Simulation summary

r2SCAN run on Ba₂CdZnO₂Se₂ (P3m1) finished: minimum Zn–O interatomic distance = 1.88 Å, minimum Cd–O interatomic distance = 2.13 Å, minimum Ba–O interatomic distance = 2.56 Å, minimum Zn–Se interatomic distance = 2.59 Å, minimum Cd–Se interatomic distance = 2.67 Å
r2SCAN run on SrCa₁₂Mg₆ (R3̄) finished: minimum Ca–Mg interatomic distance = 3.40 Å, minimum Sr–Mg interatomic distance = 3.43 Å